PET-MAD-S 1.6 (machine-learned potential) run on monoclinic RuAs4 (space group P21/c) finished: polycrystalline shear modulus in the Voigt-Reuss-Hill approximation = 73.21 GPa, VRH Young's modulus = 182.8 GPa, ν (Hill average) = 0.248, longitudinal sound velocity vl (polycrystalline) = 5.577 km s⁻¹, isotropic aggregate VS = 3.226 km s⁻¹, Debye temperature (elastic) = 400.1 K
vdW-DF run on hexagonal B2NP (space group P-6m2), under 1.5 GPa pressure finished: volume = 13.3 Å³/atom
r²SCAN run on hexagonal InNi2, under 6 GPa pressure finished: unit-cell edge length a = 4.222 Å, unit cell dimension c = 5.120 Å, mass per unit volume = 9.758 g/cc, average nearest-neighbor distance ⟨dNN⟩ = 2.478 Å, smallest first-neighbour distance of nickel = 2.437 Å, distance from Ni to its farthest first-shell neighbor = 2.753 Å [experiment: InNi2 (ε, NiAs (B8) type, P63/mmc) at ambient pressure: a = 4.179, c = 5.131 Å (33.3 at.% In)]
WC run on cubic NiTmAs (space group F-43m), with the lattice vectors of TmNiSb finished: calculated bandgap energy = 0.00 eV
rSCAN run on Li3Ag5 (space group P3m1) finished: calculated bandgap energy = 0.00 eV
HSE06@PBE run on ordered Mo0.25W0.75Se1.5Te0.5, freestanding sheet (remark: doubtful) finished: electron affinity (EA) = 3.07 eV
PBE run on monoclinic ordered Nb0.5Ta0.5VO4 (space group Pm), +1.5% isotropic strain within the (001) plane finished: unit-cell edge length a = 4.797 Å, cell length b = 3.081 Å, unit cell dimension c = 9.308 Å, mass per unit volume = 6.081 g/cc, average nearest-neighbor distance ⟨dNN⟩ = 1.933 Å, smallest first-neighbour distance of tantalum = 1.892 Å
PET-OMat-S (machine-learned potential) run on orthorhombic ordered Zr0.5Ti0.5Si (space group Pmn21), +1% biaxial strain in (001), no Poisson relaxation finished: ΔE vs. the undeformed cell = 3.317 meV atom⁻¹, average in-plane stress (tensile positive) = 3.179 GPa
vdW-DF run on tetragonal AgLiCl2 (space group P4/mmm) (remark: doubtful) finished: directional harmonic mean hole mass ⟨1/mh*⟩⁻¹ = 0.757 m₀
PBEsol run on monoclinic ordered In0.5Ga0.5As (space group Cm) finished: unit-cell edge length a = 13.76 Å, cell length b = 4.148 Å, unit cell dimension c = 7.213 Å, mass per unit volume = 5.478 g/cc, average nearest-neighbor distance ⟨dNN⟩ = 2.498 Å, lattice parameter β (conventional cell) = 99.89 deg
PBE run on BiAsSeTe2, freestanding sheet finished: formation energy per atom = -0.15 eV per atom
r2SCAN+SOC run on rhombohedral Sr6Li2SbAsO12 (space group R-3), +0.8% isotropic strain within the (11-20) plane (remark: doubtful) finished: directional harmonic mean hole mass ⟨1/mh*⟩⁻¹ = 2.181 m₀
AM05 run on hexagonal SnAu3 (space group P-6m2), under 2.5 GPa pressure finished: volume = 18.7 Å³/atom
r²SCAN run on NdGeSi (space group Imma), -1.5% biaxial strain in the (001) plane finished: total magnetic moment per atom = 1.13 Bohr magnetons per atom
PBE+D3(BJ) run on BiTaTe4 (space group Pmn21), +1.6% biaxial strain in the (001) plane finished: volume = 30.9 Å³/atom
LDA run on tetragonal MoGeSi (space group I4mm), -3% isotropic strain within the (001) plane finished: average DOS within approximately ±0.2 eV of the Fermi level = 0.169 states/eV per atom, mean Fermi velocity ⟨vF⟩ = 4.697 10⁵ m/s, ΔE vs. the undeformed cell = 38.74 meV atom⁻¹, average in-plane stress (tensile positive) = -15.54 GPa